DFT results

r2SCAN gives RbK2Zn2F7 (I4/mmm, #139) a calculated smallest valence-to-conduction band separation at the same k-point of 6.30 eV.
HSE06 gives LiPm2OsO6 (P21/c) (remark: 4f levels left out) a calculated smallest valence-to-conduction band separation at the same k-point of 2.42 eV.
HSE06 gives RbK2As (Fm-3m, #225) a calculated smallest valence-to-conduction band separation at the same k-point of 1.48 eV and a calculated electronic band gap Eg with SOC included of 1.41 eV.
HSE06 predicts that Mn3O2F4 (P-1, #2) has a calculated smallest valence-to-conduction band separation at the same k-point of 1.51 eV.
HSE06 gives SrCa2MnBr8 (P2/m) a calculated smallest valence-to-conduction band separation at the same k-point of 5.22 eV.
r2SCAN+rVV10 gives Ag2PtCl6 (R-3) a calculated smallest valence-to-conduction band separation at the same k-point of 1.76 eV and a calculated electronic band gap Eg with SOC included of 1.68 eV.
HSE06 gives Ca4OCl6 (P63mc, #186) a calculated smallest valence-to-conduction band separation at the same k-point of 6.83 eV and a calculated electronic band gap Eg with SOC included of 6.78 eV.
HSE06 gives K2MnSe2 (Ibam) a calculated smallest valence-to-conduction band separation at the same k-point of 3.41 eV.
HSE06 gives Cs2KBi2Br9 (P-3m1) a calculated smallest valence-to-conduction band separation at the same k-point of 3.15 eV, a calculated electronic band gap Eg with SOC included of 2.24 eV and a calculated minimum direct band gap with spin-orbit coupling of 2.42 eV.
HSE06 gives BaSc2Te4 (Pnma) a calculated smallest valence-to-conduction band separation at the same k-point of 1.04 eV, a calculated electronic band gap Eg with SOC included of 0.78 eV and a calculated minimum direct band gap with spin-orbit coupling of 0.78 eV.
r2SCAN+rVV10 predicts that K5CuAs2 (R-3m, #166) has a calculated smallest valence-to-conduction band separation at the same k-point of 1.34 eV.
HSE06 predicts that Ag2SiS3 (Cmc21, #36) has a calculated smallest valence-to-conduction band separation at the same k-point of 2.81 eV and a calculated electronic band gap Eg with SOC included of 2.34 eV.
HSE06 gives MgV2Rh3Sb3 (Cc, #9) a calculated smallest valence-to-conduction band separation at the same k-point of 1.18 eV, a calculated electronic band gap Eg with SOC included of 1.15 eV and a calculated minimum direct band gap with spin-orbit coupling of 1.17 eV.
HSE06 predicts that C5H10CuO6 (P21, #4) has a calculated smallest valence-to-conduction band separation at the same k-point of 4.87 eV.
HSE06 predicts that BeSe (P-3m1, #164) has a calculated smallest valence-to-conduction band separation at the same k-point of 5.14 eV, a calculated electronic band gap Eg with SOC included of 3.64 eV and a calculated minimum direct band gap with spin-orbit coupling of 4.98 eV. In experiments on BeSe (F-43m), the band gap is 4.2 eV. In experiments on BeSe (zincblende, F-43m), the smallest direct gap is 5.5 eV (direct gap at zone centre).
HSE06 gives TlFeMo2O8 (P-3m1, #164) a calculated smallest valence-to-conduction band separation at the same k-point of 3.61 eV and a calculated electronic band gap Eg with SOC included of 3.55 eV.